HfPt2Ga in P6_3/mmc, No. 194, lattice fixed to that of TiPt2Ga; HSEsol; lowest optical phonon at the zone centre (negative if imaginary) 72.10 cm⁻¹
W2NiAl3 in R-3m, No. 166, under uniaxial strain of -4.5% in the [0001] direction; rev-vdW-DF2; lowest optical phonon at the zone centre (negative if imaginary) 116.8 cm⁻¹
NaZrAsO5 in C2/c, No. 15; r²SCAN; lowest optical phonon at the zone centre (negative if imaginary) 54.29 cm⁻¹; mean electronic relative permittivity 3.349; long-wavelength refractive index (mean over directions) 1.830
Cd4SSeTe2 in P-42m, No. 111, shear strain of +2.25% between the [001] and [100] directions; PBEsol; lowest optical phonon at the zone centre (negative if imaginary) 37.95 cm⁻¹
CaO2 (calcium peroxide) in Pna2_1, No. 33; r²SCAN; lowest optical phonon at the zone centre (negative if imaginary) 139.1 cm⁻¹; mean electronic relative permittivity 3.209; long-wavelength refractive index (mean over directions) 1.791; vs observed: CaO2 (tetragonal, I4/mmm): refractive index = 1.895 (at 589 nm)
CdZn4Se2Te3 in R3m, No. 160, under uniaxial strain of -2% in the [1-100] direction; Stillinger-Weber (force field); lowest optical phonon at the zone centre (negative if imaginary) 33.13 cm⁻¹
BaPdBiO6 in P312, on the lattice of BaPdSbO6; SevenNet-0 (machine-learned potential); lowest optical phonon at the zone centre (negative if imaginary) 79.96 cm⁻¹
Mg2Hg2SeTe3 in P3m1, No. 156; PBEsol; lowest optical phonon at the zone centre (negative if imaginary) 20.46 cm⁻¹
CuZr2 in C2/m, No. 12; r²SCAN; lowest optical phonon at the zone centre (negative if imaginary) 96.07 cm⁻¹
Cs2ZnF4 in I4/mmm, No. 139, lattice fixed to that of Fr2ZnF4; PBEsol; lowest optical phonon at the zone centre (negative if imaginary) 56.75 cm⁻¹; mean electronic relative permittivity 2.508; long-wavelength refractive index (mean over directions) 1.584; birefringence (extraordinary less ordinary index) -0.022
VGeO4 in I-4, -1% uniaxial strain along [001]; HSE06; lowest optical phonon at the zone centre (negative if imaginary) 130.6 cm⁻¹
LaRuRh2B in P4/mmm, No. 123; PBEsol; lowest optical phonon at the zone centre (negative if imaginary) 91.75 cm⁻¹; resistivity from phonons at 300 K (in the basal plane) 20.43 μΩ cm; resistivity from phonons at 300 K (along c) 16.55 μΩ cm; electron-phonon coupling constant λ 0.380; electrons' mean free path at 300 K 8.640 nm
stannite-type Ag2ZnGeS4; r²SCAN; lowest optical phonon at the zone centre (negative if imaginary) 46.65 cm⁻¹
TiNb2Si2C5 in P3m1, No. 156; SevenNet-0 (machine-learned potential); lowest optical phonon at the zone centre (negative if imaginary) 52.36 cm⁻¹
Cu2SiS3 in Cmc2_1, No. 36, under uniaxial strain of -1% in the [100] direction; r²SCAN; lowest optical phonon at the zone centre (negative if imaginary) 69.71 cm⁻¹; mean electronic relative permittivity 7.839; long-wavelength refractive index (mean over directions) 2.800
TiS (titanium monosulfide) in P-6m2, No. 187, shear strain of +0.75% between the [1-100] and [0001] directions; PBEsol; lowest optical phonon at the zone centre (negative if imaginary) 344.5 cm⁻¹